{"compound": "AlN", "system": "Y_Al-Hf_Al, most stable geometry for each charge state", "method": "r²SCAN", "remark": "not checked against measurements", "relaxation volume of the defect with charge 0 [Å3]": 22.3, "dE_f/dε for biaxial strain in the (001) plane, tension positive, q = 0 [meV/%]": -482, "lowest slope of formation energy vs. tensile strain among defect orientations, uniaxial stress along [100], charge 0 [meV/%]": -183, "maximum ∂E_form/∂ε over orientations, uniaxial tension along [100] with lateral relaxation, charge state 0 [meV/%]": -160}